Computed values

At the PET-OMAD-S+D3(BJ) (machine-learned potential) level, W₃S₅Se (Cm) shows an average volume per atom of 16.9 Å³ per atom. At the PBE+D3(BJ) level, a sheet of BiSb₃Te₆ (Cm) (2-layer stack) shows a conduction band minimum below the vacuum level of 4.30 eV. At the DFT (r2SCAN) level, the (101̄0) 1T-rhodium ditelluride surface (10.2 Å thick layer) shows a surface energy per unit area of 0.70 J/m². According to DFT (r2SCAN), the (0001) hexagonal close-packed lead surface (8.7 Å thick layer) has a near-Fermi-level density of states (DOS, window half-width ≈ 0.2 eV) of 0.843 states/eV per atom. At the DFT (PBE) level, the (11-20) surface of α-Ti (P63/mmc) (10.3 Å film) shows an average nearest-neighbor distance ⟨d_NN⟩ of 2.772 Å, a z_max − z_min of the slab's atomic positions of 8.566 Å and a smallest interatomic separation of 2.725 Å. At the PET-OMat-S+D3(BJ) (machine-learned potential) level, a sheet of TaReS4 (Pm) (2 layers) shows a cleavage energy of 0.55 J/m². At the HSE06@PBE level, the (112̄0) TlYS₂ surface (R3̄m) (5.9 Å thick layer) shows a calculated electronic band gap of 1.87 eV. According to DFT (PBE), S substituting for N (site 1 of 2) in β-Ge3N4 (P63/m) (1 in 16) (remark: doubtful) has a substitutional energy of 2.35 eV. According to DFT-LDA, the (110) surface of Fe2PtPd (Pmmm) (4.3 Å film) (remark: doubtful: it includes the strain energy of another functional's geometry) has a surface energy per unit area of 2.17 J/m². According to DFT (r2SCAN), Pb substituting for Al in Ti5Al2C3 (R-3m) (16.7% Pb) has a length of lattice vector a of 3.084 Å, a unit cell dimension c of 48.65 Å, an average bond length at the dopant site (12 nearest neighbors) of 3.014 Å and a volumetric strain based on volume per atom of 1.443 %. At the DFT (PBEsol) level, the (112̄0) PbSnSSe surface (R3m) (6.3 Å thick layer) shows a surface energy per unit area of 0.47 J/m². At the DFT (PBE) level, substitutional Pb on the Sb site in a sheet of InSbTe₃ (25% Pb substitution) (remark: doubtful) shows a near-Fermi-level density of states (DOS, window half-width ≈ 0.4 eV) of 0.253 states/eV per atom. At the DFT (PBEsol) level, LiAgSe (P2₁) shows a lowest zone-center optical phonon frequency (negative if imaginary) of 28.36 cm⁻¹. At the DFT (r2SCAN) level, a neutral Al vacancy in AlGa3N4 (P3m1) (32-atom cell) shows a calculated widest DOS gap near the Fermi level E_F of 0.884 eV and a calculated energy gap between occupied and unoccupied states of 0.571 eV. When Al0.25Ga0.75N (alloy) is measured, the optical gap is 4.2 eV (film, nanostructure, 10 K, approximate absorption edge, waveguide layer in GaN quantum dot heterostructure, photoluminescence excitation). According to DFT (PBEsol), Al₄GeO₈ (C2/m) has a calculated electronic band gap of 3.79 eV. According to MS2, the (100) CaPd₂Ge₂ surface (I4/mmm) (8.5 Å thick layer) has an electron work function of 4.10 eV. At the DFT (PBE) level, FeSeS (Pmn2₁) shows a calculated electronic band gap of 0.62 eV. According to PET-OMAD-S (machine-learned potential), the (110) zinc-blende ZnSe surface (17.9 Å thick layer) has a surface energy per unit area of 0.39 J/m². In experiments on it, the surface energy is 0.6 J/m² ((110) face, fracture energy, fracture experiments). According to PET-MAD-S 1.6 (machine-learned potential), the (001) surface of Cs2Te (Pnma) (22.8 Å film) has a surface energy per unit area of 0.20 J/m². At the rev-vdW-DF2 level, a sheet of TlAlBr₄ (C2/m) (1 layer thick) shows an average nearest-neighbor distance ⟨d_NN⟩ of 2.634 Å, a geometric thickness (center to center of the outermost atoms) of 3.083 Å, a length of lattice vector a of 3.808 Å and a b lattice parameter of 8.134 Å. According to PBEsol+SOC, the (0001) hcp cadmium surface (5.6 Å thick layer) (remark: doubtful: the k-mesh, or the interpolation on it, may be too coarse) has an electron work function of 4.19 eV. In experiments on Cd (hexagonal close-packed, P63/mmc), the work function is 4.07 eV (photoelectric). At the revPBE+D3(BJ) level, neutral interstitial H in alpha-tellurium dioxide (24-atom simulation cell, O-rich chemical potentials) (remark: doubtful: it includes the strain energy of another functional's geometry) shows an E_form of 0.74 eV. At the DFT (PBEsol) level, the (100) ordered Hf₀.₅Ti₀.₅Si surface (Pmn2₁) (3.7 Å thick layer) shows a near-Fermi-level density of states (DOS, window half-width ≈ 0.2 eV) of 0.725 states/eV per atom. At the DFT (r2SCAN) level, neutral Y on the Sc site in Y₂Sc₂InN₅ (C2/m) (30-atom simulation cell, with respect to the elemental phases) shows an E_form of 0.48 eV. According to MACE-MPA-0 (machine-learned potential), the (112̄0) NbMoN₂ surface (P6₃/mmc) (7.2 Å thick layer) has a surface energy per unit area of 2.25 J/m². At the PBEsol+D3 level, the (112̄0) ordered Zn₀.₅Hg₀.₅Se₀.₅Te₀.₅ surface (R3m) (6.4 Å thick layer) shows a conduction band minimum below the vacuum level of 4.08 eV. At the LAK level, substitutional Pb on the Hf site in ordered Hf₀.₅Zr₀.₅N (Pmma) (12.5% Pb substitution) shows a near-Fermi-level density of states (DOS, window half-width ≈ 0.4 eV) of 0.235 states/eV per atom. According to DFT (PBEsol), the (010) HfNb₂CN₂ surface (Imm2) (6.6 Å thick layer) has a near-Fermi-level density of states (DOS, window half-width ≈ 0.2 eV) of 0.273 states/eV per atom. According to DFT (PBE), the (101) surface of RhPb2 (I4/mcm) (8.9 Å film) has a calculated electronic band gap of 0.00 eV. When bulk RhPb2 (C16, I4/mcm) is measured, the band gap is 0 eV (a metal, no gap). At the DFT (PBEsol) level, the (100) ThCr2Si2-type CeNi₂As₂ surface (4.0 Å thick layer) (remark: doubtful) shows a near-Fermi-level density of states (DOS, window half-width ≈ 0.2 eV) of 1.967 states/eV per atom and a largest single-site spin moment (m_max) of 0.669 Bohr magnetons. At the PET-OMat-S (machine-learned potential) level, the (112̄0) BeZnS₂ surface (R3m) (7.2 Å thick layer) shows a surface energy per unit area of 0.38 J/m². According to DFT-LDA, GeSb2SeTe3 (R3m) (remark: without LO-TO splitting) has a top zone-centre optical mode of 179 cm⁻¹.